Simulation summary

Compound & Symmetry & System & Method & Bulk elastic modulus [GPa] \\
\hline
LiTaPd2 & C2/m & no spin & DFT (r2SCAN) & 68 \\
hexagonal B2S2Ti3 & P-6m2 & - & DFT (PBE) & 179 \\